First-principles data

* CaInF$_6$ (Fm$\bar{3}$m): DFT-PBEsol formation energy from the elements -2.59 eV per atom
* Zr3Ni2PdAl3 (P-62m): PET-OMat-S (machine-learned potential) formation energy from the elements -0.68 eV per atom
* C14 Laves phase ScTc$_2$ (P6$_3$/mmc): DFT-r2SCAN formation energy from the elements -0.34 eV per atom
* MgCd$_2$Hg$_2$Te$_5$ (Imm2): DFT (LDA) (remark: doubtful: it includes the strain energy of another functional's geometry) formation energy from the elements -0.35 eV per atom